Simulation summary

amorphous HfO2 with 6.7×10¹⁴ OH/cm², reaction Hf(NMe2)4 → HfC8H24N4(H)* (in which the surface's O-H bond parts, with what it took from the surface in brackets; Hf(NMe2)4 = tetrakis(dimethylamido)hafnium) at a full inhibitor layer of pivalic acid (bound by tBuCOOH + OH* → C5H9O2* + H2O; 3.3 per nm²), 1.19 nm² cell; ωB97M-V//r2SCAN+rVV10 (remark: not checked against measurements; a product has no bond to the surface, and might desorb; one patch of a glass that a learned potential made); final-state energy with products adsorbed, relative to reactants at infinite separation 0.33 eV
N2_i molecule in a-In-Ga-Zn-O at an In:Ga:Zn atomic ratio of 2:1:2, at a site beside a void where it rests at charge 0 as an N2 molecule, with N bonded to In at 2.59 Å, and N bonded to no metal, Fermi level at the conduction band minimum, against N2 gas; HISS (remark: a learned potential made the glass; not checked against measurements; without dispersion; one site in one model); energy required to form the defect in charge state 0 0.61 eV
non-crystalline In–Ga–Zn oxide with [In]:[Ga]:[Zn] = 1:1:4, O atom (bonded to 1 Ga and 2 Zn; 3.35 Å from the defect) at an O vacancy holding one H (charge +1; as H on metal; the missing O was bonded to 1 In and 3 Zn; nearest metals Zn at 1.7 Å, Zn at 1.9 Å, In at 2.2 Å, Zn at 2.5 Å and Ga at 3.6 Å); r2SCAN meta-GGA (remark: such values missed their lab check; a learned potential made the glass); ¹⁷O quadrupole coupling C_Q (eQV_zz/h) 4.82 MHz; asymmetry parameter η of the electric field gradient tensor 0.35
surface reaction CH3CH2CH_ads → CH3CH2C_ads + H_ads on NiSi(010) terminated by both Ni and Si atoms (axis convention b < a < c); rev-vdW-DF2; C-H separation at the saddle point for the dissociating bond 1.74 angstrom; modulus of the imaginary harmonic frequency of the transition structure on a rigid slab 911 cm⁻¹; net QTAIM charge on the adsorbate in the transition state -1.40 e; zero-point energy correction to the forward activation energy -0.14 eV
substitutional N on the O site in amorphous Ga-Zn-O (Ga:Zn = 2:1), at an O site originally bonded to Ga at 1.89 Å, Ga at 1.93 Å, Ga at 1.96 Å, Fermi level at the conduction band minimum, against ½N2 and ½O2; r2SCAN meta-GGA (remark: a learned potential made the glass; not checked against measurements, and a related check on crystals missed; a single hole may be bound too weakly; one site in one model); energy required to form the defect in charge state 0 4.57 eV
missing O atom with N added, near the boundary of amorphous SiO2 on amorphous InGaZnO4 (model 2), 6.6 Å into the amorphous InGaZnO4 from interface 1; HISS (remark: one site in one model; includes a wider rearrangement of the stack; an unsure charge correction; the same calculation in HSE06 missed its lab check); Et − Ev (+4/-1), a-InGaZnO4 2.19 eV
amorphous SiO2 with 4.1 OH per nm², reaction [C6H4N3]* + RuO4 → [C6H4N3]O2RuO2* at a full inhibitor layer of benzotriazole (bound by benzotriazole + OH* → C6H4N3* + H2O; 2.1 per nm²), 1.45 nm² cell, gas at 10 Pa; transition-state theory on rev-vdW-DF2//r2SCAN+rVV10 (remark: not checked against measurements; one patch of a glass that a learned potential made; the slab has a lower form; with estimated vibrations); Arrhenius activation energy referenced to the adsorbed state at 250 °C 0.62 eV; log10(k/s⁻¹) from the adsorbed state at 250 °C 6.1; log10 of the back-reaction rate constant in s⁻¹ at 250 °C 4.8; log10 of the site-normalised forward rate (s⁻¹) at 250 °C, reverse step neglected -1.3
Zn(C2H5)2···CH3OH precursor complex on the gas-phase protolysis pathway to Zn(C2H5)(CH3O) + C2H6, singlet; PBE0-D3(BJ)//ωB97X-D3(BJ) (remark: not checked against measurements); enthalpy at 298 K with respect to the infinitely separated reactants -27.1 kJ mol⁻¹
bare C54-TiSi2(001), reaction BuPO3H2 → O2P(OH)Bu* + H* (by O-H scission; BuPO3H2 = butylphosphonic acid), 1.57 nm² cell; rev-vdW-DF2//r2SCAN+rVV10 (remark: r2SCAN+rVV10 missed its lab check on barriers; the slab has a lower form); ΔE‡ (from the adsorbed state) 0.58 eV; ETS relative to the separated reactants -1.79 eV
Si2N2O in Cmc21, Ni on Si's site, in its lowest form at each charge; DD-r2SCAN (remark: the spin is unsure; not checked against measurements); (-1/0) defect level above the top of the valence band 1.94 eV; d(ET − EV)/dp, 0/-1 level 13 meV/GPa; pressure coefficient of the (0/-1) transition level relative to the conduction band, as depth below the CBM 51 meV/GPa
process H2O + Si(OH)2(OSiH3)(CH2SiH3) → SiH3(OH) + Si(OH)3(CH2SiH3) in the aqueous phase, undissociated molecules at 1 mol/L in pure water, no explicit solvent; PBE0-D3(BJ)/SMD//B3LYP-D4 (remark: checked against only a few measurements); reaction free energy at 25 °C 7.8 kJ mol⁻¹
an O vacancy holding two H in amorphous In-Ga-Zn oxide (In:Ga:Zn = 10:1:1); DD-PBE0 (remark: a learned potential made the glass; not checked against measurements); standard deviation over vacancy sites of the energy change per H on trapping H from H2 gas, charge 0 for the empty and 0 for the filled vacancy, Fermi level at the conduction band minimum (CBM) 0.23 eV; standard deviation over vacancy sites of the energy change per H on trapping H from H2 gas, charge +2 for the empty and 0 for the filled vacancy, Fermi level at the conduction band minimum (CBM) 0.37 eV
the gas-phase reaction Cr(CO)5(thf) → Cr(CO)4(thf) + CO, thf: tetrahydrofuran; a collision-limit estimate on r2SCAN-D4//PBE0-D3(BJ) (remark: not checked against measurements); maximum possible log10 k∞ at 200 °C, k∞ in s⁻¹ 1.7; maximum possible log10 k∞ at 300 °C, k∞ in s⁻¹ 4.6; maximum possible log10 k∞ at 400 °C, k∞ in s⁻¹ 6.6
a Ga dangling bond (backed by two As and one O) near the interface of Al2O3 on cation-terminated In0.5Ga0.5As(001), 0.5 Å into the In0.5Ga0.5As from interface 1, the upper cation-terminated (001) face of In0.5Ga0.5As against Al2O3, total charge +1, reaction: Ga-H → bare Ga + H in a nearby bond; HSE06 hybrid DFT (remark: one path at one site in one model; the bonds that change differ from those named; a higher saddle may be missing; not checked against measurements); reverse activation energy 0.97 eV
Ni⁺ + O2CH + 2e⁻ product channel in the electron ionization of gas-phase Ni(O2CH); B2GP-PLYP-D3(BJ)//ωB97X-D3(BJ) (remark: not checked against measurements); minimum energy thermochemically required for the reaction at 0 K 11.87 eV
TaF5* + Si* -> TaF4* + SiF* step on the Si-terminated TaSi2(10-12) slab; r2SCAN+rVV10//rev-vdW-DF2 (remark: the same calculation in rev-vdW-DF2 missed its lab check); energy barrier measured from the isolated adsorbed reactants 0.71 eV
beta-silicon nitride in P63/m, Si-site Nb (Nb_Si); r2SCAN meta-GGA (remark: this charge state isn't settled); Q_Bader(Nb), q = +1 2.47 e; Q_Bader(Nb), q = 0 2.17 e; Q_Bader(Nb), q = -1 1.84 e; Q_Bader(Nb), q = -2 1.58 e; Q_Bader(Nb), q = -4 1.68 e
PH2* on the Si-terminated RhSi(011) surface (MnP structure type, axes b < a < c); rev-vdW-DF2 (remark: this method missed its lab check); formation energy ΔEf with respect to gaseous PH3 and H2 -1.14 eV
Mo(110) with half a monolayer of O adsorbed at three-fold hollows in a (2×1) pattern, S atom (in F3S; bonded to 3 F, and to O of the surface) of reacted SF6 (split into F3S (on O) and 3 × F (on Mo)), coverage 0.89 per nm²; PBEsol ΔSCF on r2SCAN+rVV10 geometries (remark: not checked against measurements; other products may be lower); EB(S 2p3/2) + Φ(adsorbate-free surface) − EB(S 2p3/2 of S bonded to 6 F in gas-phase SF6) -6.50 eV
reaction AlH2(Me-amd)* → AlH(Me-amd)* + H* on Ir(111), Me-amd: N,N'-dimethylacetamidinate; harmonic transition-state theory on rev-vdW-DF2 (remark: this method missed its lab check on barriers); log10 of the reaction probability per incident gas molecule at 300 °C 0.0
gas-phase oxidative addition Rh(EtCp)(CO) + HCl → RhH(EtCp)Cl(CO); collision theory for hard spheres 5 Å across (remark: not checked against measurements; no saddle was found, and the real rate may be far lower; may be far slower at low pressure); decadic logarithm of an upper limit on the reaction rate constant in cm³ per molecule per second at 100 °C in the high-pressure limit -9.4; decadic logarithm of an upper limit on the reaction rate constant in cm³ per molecule per second at 200 °C in the high-pressure limit -9.4; decadic logarithm of an upper limit on the reaction rate constant in cm³ per molecule per second at 300 °C in the high-pressure limit -9.3; decadic logarithm of an upper limit on the reaction rate constant in cm³ per molecule per second at 400 °C in the high-pressure limit -9.3
Rh(CH3C(O)CHC(CH2)O)(C2H4)2 adsorbed on Rh(111); rev-vdW-DF2 (remark: this method missed its lab check); formation energy (reference phases: Rh(s), CH4(g), H2O(g), H2(g)) 7.80 eV
gas-phase dissociative electron attachment e⁻ + LiCp → Li + Cp⁻; PBE0-D3(BJ)//ωB97X-D3(BJ) (remark: not checked against measurements); minimum energy thermochemically required for the reaction at 0 K 1.79 eV
Si0.5Ge0.5(100)-(2×1), with one H on each dimer atom, O atom (in C3H7O2; bonded to H and C) of reacted EtCOOH (turned into C3H7O2 (with H from the slab, on Si)), coverage 0.82 per nm²; PBEsol ΔSCF on r2SCAN+rVV10 geometries (remark: not checked against measurements; one random arrangement of the alloy; other products may be lower); core-level O 1s binding-energy shift (relative to O bonded to H and C in gaseous EtCOOH) -2.43 eV